Ag$_{2}$CdGeS$_{2}$Se$_{2}$ (space group Fmm2, No. 42)
functional: r²SCAN
remark: doubtful
hole effective mass (harmonic mean over directions): 0.254 m0

calcium phosphide (space group P6$_{3}$/mmc, No. 194)
functional: LDA
hole effective mass (harmonic mean over directions): 1.466 m0
optical transition energy (median): 3.763 eV

ZnAu$_{2}$Ga (space group P6$_{3}$/mmc, No. 194)
functional: GGA-PBEsol
heat of formation: -0.16 eV atom⁻¹

Sr$_{6}$AgIn (space group I4/mmm, No. 139)
functional: AM05
electronic density of states near the Fermi level (within about 0.2 eV): 0.945 states/eV per atom

RbLi3Al4H4 (space group Pm, no. 6)
functional: GGA-PBEsol
remark: doubtful: the gap is so narrow that the bands may be crossed or inverted
calculated smallest direct gap: 0.443 eV

Eu2MgZnAl6 (space group C222), +3% biaxial strain in the (100) plane
functional: HISS
remark: doubtful
electronic density of states near the Fermi level (within about 0.2 eV): 0.197 states/eV per atom

Mn$_{4}$Fe$_{2}$GaSn (space group Pmmm, No. 47)
functional: LDA (VWN)
magnetic moment: 1.42 μB/atom

Mn$_{3}$HgS$_{4}$ (space group Pmm2, No. 25), keeping the Cd$_{3}$HgS$_{4}$ lattice
functional: HSE
average nearest-neighbor distance: 2.539 Å
mean bond length between the Mn site and its 4 nearest neighbours: 2.532 Å

molybdenum diphosphide (space group C2/m, No. 12), under uniaxial strain of +1.2% in the [001] direction
functional: r²SCAN
mean atomic volume: 14.7 Å³ per atom

Mg$_{2}$PdO$_{3}$ (space group Immm, No. 71)
functional: GGA-PBEsol
electronic density of states near the Fermi level (within about 0.2 eV): 0.617 states/eV per atom

KBaHgBi (space group F-43m)
functional: GGA-PBEsol
effective mass of electrons: 0.17 m0

NaLaHf2O6 (space group R3)
functional: r²SCAN
mean atomic volume: 13.3 Å³ per atom

SbS$_{2}$ (space group C2/m, No. 12)
functional: LDA
effective mass of electrons: 0.31 m0

Na2AuCoO4 (space group Pm), at 6 GPa
functional: vdW-DF-C09
magnetic moment: 0.00 μB/atom

K$_{4}$HgP$_{2}$ (space group R$\bar{3}$m, No. 166), biaxial ε$_{∥}$ = +0.5%, (11$\bar{2}$0) plane
functional: r²SCAN
effective mass of electrons: 0.31 m0

WMo$_{3}$ (space group P2/m, No. 10)
functional: GGA-PBEsol
mean atomic volume: 15.4 Å³ per atom